Calculations on CoFe₃Pt₄ (space group C2/m, monoclinic) with DFT (PBE) yield a DOS within ~0.2 eV of EF of 0.644 states/eV per atom, a spin polarization near the Fermi level of -40.24 % and a highest spin magnetic moment among all atomic sites of 3.022 Bohr magnetons.
With PET-MAD-S 1.6 (machine-learned potential), we obtain for Hf₃N₅TiV (space group Imm2, orthorhombic) a mean atomic volume of 10.7 Å3/atom.